## Ba3Sr2In4 intermetallic [P-3m1, no. 164]
DFT (PBEsol) results
stiffness matrix element C33: 48.42 GPa
stiffness matrix element C44: 12.64 GPa
Hill-averaged Poisson ratio: 0.239
aggregate compressional wave velocity VP: 2.835 km/s
isotropic aggregate VS: 1.660 km/s
Debye temperature (elastic): 166.2 K

## TeO3, nitrogen at the oxygen position in a sheet, sublattice concentration 1/24
HSE06 hybrid DFT results
ionisation energy: 9.77 eV

## Ra2ScPtO6 (radium scandium platinum oxide) [Fm-3m, no. 225], chlorine at the oxygen position, sublattice concentration 1/24
OFR2 results
N(E) within ~0.4 eV of EF: 0.512 states/eV per atom

## CaPb2Br6 (calcium lead bromide) [C2/m, no. 12]
GW (G0W0@r²SCAN) results
computed minimum vertical band gap: 4.729 eV

## MgCd3STe3 [R3m], neutral Te vacancy (next to 1 Cd and 3 Mg), 32-atom cell
r2SCAN meta-GGA results
mean outward relaxation of the nearest neighbours around the defect: -0.308 angstrom
maximum host-atom displacement Δr_max: 1.176 angstrom

## BaCu4P2 (barium copper phosphide) [C2/m, no. 12]
HSE06 hybrid DFT results
remark: doubtful: it includes the strain energy of another functional's geometry
heat of formation: -0.47 eV atom⁻¹

## Sc3C2Sb [P6_3/mmc, no. 194], neutral carbon vacancy, supercell size: 36 atoms
r²SCAN+rVV10 results
N(E) within ~0.4 eV of EF: 0.356 states/eV per atom

## MgY2F8 [C2/m]
HSE06 hybrid DFT results
heat of formation: -4.14 eV atom⁻¹

## chalcopyrite AlAgTe2, mercury at the aluminum position, sublattice concentration 1/8
PET-OMat-S (machine-learned potential) results
substitutional energy: 1.06 eV

## hP12-WB2, tantalum at the tungsten position, sublattice concentration 1/16
r²SCAN+rVV10 results
substitutional energy: -1.19 eV

## Cd2Hg2Se3Te [R3m], Br substituting for Te, 1 in 4
HSE06 hybrid DFT results
computed widest band gap in the vicinity of the Fermi level: 0.264 eV
computed HOMO-LUMO gap: 0.000 eV

## Mo2Ga2C [P63/mmc], Ir substituting for Mo, 1 in 16
r2SCAN meta-GGA results
N(E) within ~0.4 eV of EF: 0.390 states/eV per atom

## PtGeS2Se [C2/m, no. 12], phosphorus at the sulfur position (2-fold site), P doping level: 8.33%
r²SCAN+rVV10 results
total magnetic moment per cell: 1 Bohr magnetons
maximum local spin moment: 0.445 Bohr magnetons

## Mn2CaNP, (100) slab, ~7 Å thick, indexed on the ordered crystal's axes, outermost Mn replaced by Zn
HSE12s results
remark: doubtful: this k-mesh is coarse for a metal
WF: 4.00 eV

## ordered GeSe0.5Te0.5(010) slab [Cm, no. 8], film 6.1 angstroms in thickness
GW (G0W0@PBE) results
computed minimum vertical band gap: 1.675 eV

## ferberite (WFeO4) [P2/c, no. 13]
r2SCAN meta-GGA results
remark: doubtful
N(E) within ~0.4 eV of EF: 0.231 states/eV per atom